According to r²SCAN, a Zn atom (bonded to 5 O; 2.77 Å from the defect) at interstitial H (charge +1; as a hydroxyl; nearest metals In at 2.5 Å, Zn at 2.5 Å, Zn at 2.6 Å, Zn at 2.8 Å and Zn at 2.8 Å) in a-InZnO (In:Zn = 1:5) (remark: not checked against measurements; a learned potential made the glass; includes a lasting rearrangement of the glass; without the cell's charged background, about 0.2 eV higher per unit of positive charge; with the core hole its sign may differ) has an initial-state ΔBE(Zn 1s) vs. the Zn mean in the defect-free film of -0.40 eV and a Zn 1s BE shift (initial state only, same atom, defective minus pristine) of 0.10 eV.
According to r²SCAN, a Zn atom (bonded to 4 O; 3.48 Å from the defect) at an O vacancy holding one H (charge +1; as H on metal; the missing O was bonded to 3 In and 1 Zn; nearest metals In at 1.8 Å, In at 2.0 Å, Zn at 2.2 Å, In at 2.4 Å and In at 3.4 Å) in a-InZnO (In:Zn = 5:1) (remark: not checked against measurements; a learned potential made the glass; includes a lasting rearrangement of the glass; without the cell's charged background, about 0.2 eV higher per unit of positive charge; with the core hole its sign may differ) has an initial-state ΔBE(Zn 1s) vs. the Zn mean in the defect-free film of 0.37 eV and a Zn 1s BE shift (initial state only, same atom, defective minus pristine) of 0.12 eV.
According to r²SCAN, a Zn atom (bonded to 4 O; 2.57 Å from the defect) at interstitial H (charge +1; as a hydroxyl; nearest metals Ga at 2.4 Å, Zn at 2.6 Å, Zn at 2.6 Å, Ga at 2.8 Å and Zn at 3.1 Å) in In-Ga-Zn oxide (amorphous, 1:3:6 metal atomic ratio) (remark: not checked against measurements; a learned potential made the glass; without the cell's charged background, about 0.2 eV higher per unit of positive charge; with the core hole its sign may differ) has an initial-state ΔBE(Zn 1s) vs. the Zn mean in the defect-free film of -0.03 eV and a Zn 1s BE shift (initial state only, same atom, defective minus pristine) of -0.07 eV.
At the r²SCAN level, a Zn atom (bonded to 4 O; 2.20 Å from the defect) at an O vacancy (charge +2; the missing O was bonded to 4 Zn; nearest metals Zn at 2.2 Å, Zn at 2.6 Å, Zn at 2.8 Å, Ga at 3.1 Å and Zn at 3.3 Å) in a-GaZnO (Ga:Zn = 1:2) (remark: not checked against measurements; a learned potential made the glass; includes a lasting rearrangement of the glass; without the cell's charged background, about 0.2 eV higher per unit of positive charge; with the core hole its sign may differ) shows an initial-state ΔBE(Zn 1s) vs. the Zn mean in the defect-free film of 0.41 eV and a Zn 1s BE shift (initial state only, same atom, defective minus pristine) of 0.31 eV.
At the r²SCAN level, a Zn atom (with a share of the trapped electrons; neighbours O at 1.99, 2.02 and 2.02 Å; nearest metal Ga at 2.62 Å; 1.97 Å from the defect) at an O vacancy with one H 2.2 Å away (charge -1; as H on metal; the missing O was bonded to 1 Ga and 3 Zn; the metals nearest to the vacant site are Ga at 1.5 Å, Zn at 1.7 Å, Zn at 1.8 Å, Zn at 2.0 Å and Ga at 3.3 Å) in a-GaZnO (Ga:Zn = 1:1) (remark: not checked against measurements; a learned potential made the glass; metals trap two of the electrons; without the cell's charged background, about 0.2 eV higher per unit of positive charge; with the core hole its sign may differ) shows an initial-state ΔBE(Zn 1s) vs. the Zn mean in the defect-free film of 0.98 eV and a Zn 1s BE shift (initial state only, same atom, defective minus pristine) of 0.60 eV.
According to r²SCAN, a Zn atom (with a share of the trapped electrons; neighbours O at 2.01, 2.03 and 2.06 Å; nearest metal Zn at 2.40 Å; 1.91 Å from the defect) at an O vacancy holding one H (charge -1; as H on metal; the missing O was bonded to 1 In and 3 Zn; nearest metals Zn at 1.9 Å, Zn at 2.1 Å, In at 2.3 Å, Zn at 2.4 Å and Zn at 2.8 Å) in a-InZnO (In:Zn = 1:2) (remark: not checked against measurements; a learned potential made the glass; it may ionize in a larger cell; metals trap two of the electrons, and in HSE06 such forms are almost never as stable as charge +1; without the cell's charged background, about 0.2 eV higher per unit of positive charge; with the core hole its sign may differ) has an initial-state ΔBE(Zn 1s) vs. the Zn mean in the defect-free film of 0.33 eV and a Zn 1s BE shift (initial state only, same atom, defective minus pristine) of 0.47 eV.
At the r²SCAN level, a Zn atom (bonded to 4 O; 2.82 Å from the defect) at an O vacancy holding two H (charge 0; as two H on metals; the missing O was bonded to 1 In, 2 Ga and 1 Zn; nearest metals Ga at 2.0 Å, Ga at 2.2 Å, In at 2.3 Å, Zn at 2.8 Å and Ga at 3.4 Å) in In-Ga-Zn oxide (amorphous, 2:3:1 metal atomic ratio) (remark: not checked against measurements; a learned potential made the glass; with the core hole its sign may differ) shows an initial-state ΔBE(Zn 1s) vs. the Zn mean in the defect-free film of 0.24 eV and a Zn 1s BE shift (initial state only, same atom, defective minus pristine) of 0.22 eV.
According to r²SCAN, a Zn atom (with a share of the trapped electrons; neighbours O at 1.97, 2.00 and 2.04 Å; nearest metal In at 2.56 Å; 4.96 Å from the defect) at interstitial H (charge -1; as a hydroxyl; nearest metals Zn at 2.6 Å, In at 2.9 Å, In at 2.9 Å, Ga at 3.0 Å and In at 3.1 Å) in In-Ga-Zn oxide (amorphous, 3:1:1 metal atomic ratio) (remark: not checked against measurements; a learned potential made the glass; it may ionize in a larger cell; metals trap two of the electrons, and in HSE06 such forms are almost never as stable as charge +1; without the cell's charged background, about 0.2 eV higher per unit of positive charge; with the core hole its sign may differ) has an initial-state ΔBE(Zn 1s) vs. the Zn mean in the defect-free film of 0.70 eV and a Zn 1s BE shift (initial state only, same atom, defective minus pristine) of 0.47 eV.
At the r²SCAN level, a Zn atom (bonded to 4 O; 3.45 Å from the defect) at an O vacancy with one H 2.1 Å away (charge -1; as H on metal; the missing O was bonded to 2 In, 1 Ga and 1 Zn; the metals nearest to the vacant site are In at 1.3 Å, In at 2.1 Å, Ga at 2.3 Å, Zn at 2.7 Å and Ga at 3.4 Å) in amorphous InGaZnO4 (cooled at 3 K/ps) (remark: not checked against measurements; a learned potential made the glass; metals trap two of the electrons, and in HSE06 such forms are almost never as stable as charge +1; without the cell's charged background, about 0.2 eV higher per unit of positive charge; with the core hole its sign may differ) shows an initial-state ΔBE(Zn 1s) vs. the Zn mean in the defect-free film of 0.14 eV and a Zn 1s BE shift (initial state only, same atom, defective minus pristine) of -0.01 eV.
According to r²SCAN, a Zn atom (bonded to 4 O; 3.49 Å from the defect) at an O vacancy (charge 0; the missing O was bonded to 3 In and 1 Zn; nearest metals Zn at 1.9 Å, In at 1.9 Å, In at 2.1 Å, In at 2.3 Å and Ga at 3.3 Å) in In-Ga-Zn oxide (amorphous, 2:1:3 metal atomic ratio) (remark: not checked against measurements; a learned potential made the glass; with the core hole its sign may differ) has an initial-state ΔBE(Zn 1s) vs. the Zn mean in the defect-free film of 0.19 eV and a Zn 1s BE shift (initial state only, same atom, defective minus pristine) of 0.04 eV.
According to r²SCAN, a Zn atom (bonded to 4 O; 3.53 Å from the defect) at an O vacancy holding one H (charge -1; as H on metal; the missing O was bonded to 1 In, 1 Ga and 2 Zn; nearest metals In at 2.0 Å, Zn at 2.0 Å, Zn at 2.1 Å, Ga at 2.2 Å and Zn at 3.4 Å) in In-Ga-Zn oxide (amorphous, 1:1:2 metal atomic ratio) (remark: not checked against measurements; a learned potential made the glass; metals trap two of the electrons, and in HSE06 such forms are almost never as stable as charge +1; without the cell's charged background, about 0.2 eV higher per unit of positive charge; with the core hole its sign may differ) has an initial-state ΔBE(Zn 1s) vs. the Zn mean in the defect-free film of -0.03 eV and a Zn 1s BE shift (initial state only, same atom, defective minus pristine) of 0.14 eV.
At the r²SCAN level, a Zn atom (bonded to 4 O; 3.88 Å from the defect) at an O vacancy with one H 2.2 Å away (charge -1; as H on metal; the missing O was bonded to 3 In and 1 Ga; the metals nearest to the vacant site are Ga at 1.6 Å, In at 2.2 Å, In at 2.5 Å, In at 2.5 Å and Ga at 3.4 Å) in amorphous In-Ga-Zn oxide (In:Ga:Zn = 2:1:2) (remark: not checked against measurements; a learned potential made the glass; it may ionize in a larger cell; metals trap two of the electrons, and in HSE06 such forms are almost never as stable as charge +1; without the cell's charged background, about 0.2 eV higher per unit of positive charge; with the core hole its sign may differ) shows an initial-state ΔBE(Zn 1s) vs. the Zn mean in the defect-free film of 0.53 eV and a Zn 1s BE shift (initial state only, same atom, defective minus pristine) of 0.19 eV.
At the r²SCAN level, a Zn atom (neighbours O at 1.85, 1.90 and 1.95 Å; nearest metal Ga at 2.85 Å; 2.48 Å from the defect) at an O vacancy (charge +2; the missing O was bonded to 2 Ga and 1 Zn; nearest metals Ga at 1.9 Å, Ga at 2.1 Å, Zn at 2.5 Å, Ga at 3.4 Å and Ga at 3.5 Å) in a-GaZnO (Ga:Zn = 2:1) (remark: not checked against measurements; a learned potential made the glass; without the cell's charged background, about 0.2 eV higher per unit of positive charge; with the core hole its sign may differ) shows an initial-state ΔBE(Zn 1s) vs. the Zn mean in the defect-free film of 0.83 eV and a Zn 1s BE shift (initial state only, same atom, defective minus pristine) of 0.89 eV.
According to r²SCAN, a Zn atom (bonded to 4 O and 1 H; to 4 O without the defect; 2.15 Å from the defect) at an O vacancy with one H 3.9 Å away (charge -1; as H on metal; the missing O was bonded to 2 Ga and 2 Zn; the metals nearest to the vacant site are Ga at 1.4 Å, Ga at 1.7 Å, Ga at 2.1 Å, Ga at 3.0 Å and Ga at 3.6 Å) in amorphous Ga-Zn oxide (Ga:Zn = 5:1) (remark: not checked against measurements; a learned potential made the glass; metals trap two of the electrons; without the cell's charged background, about 0.2 eV higher per unit of positive charge; with the core hole its sign may differ) has an initial-state ΔBE(Zn 1s) vs. the Zn mean in the defect-free film of -0.61 eV and a Zn 1s BE shift (initial state only, same atom, defective minus pristine) of -0.31 eV.